First-principles data

Al(acac) adsorbed on Pt(111) (acac: acetylacetonate) was studied in rev-vdW-DF2, where its shortest bond from adsorbate Al to surface Pt equals 2.41 Å, its longest C-C bond length within the adsorbate equals 1.49 Å, its longest Al-O bond length within the adsorbate equals 1.82 Å and its C-O bond length within the adsorbate equals 1.30 Å.